Computed values

crystal & symmetry & system & method & result \\
\hline
InAlGa₄As₂Sb₄ & C2, No. 5 & - & r2SCAN+rVV10+SOC & volume per atom 27 A^3/atom \\
AgLiAu₆ & Cmmm, No. 65 & - & MS-B86bl & density of states within about 0.2 eV of the Fermi energy 0.277 states/eV per atom \\
Al₄NP₂As & Pmm2, No. 25 & uniaxial ε_[001] = +1%, ε_⊥ = 0 & DFT (PBEsol) & strain energy per atom 0.631 meV atom⁻¹; uniaxial stress σ (positive in tension) 1.181 GPa \\
NaH2SI & Pmma & - & r2SCAN+SOC & volume per atom 24 A^3/atom \\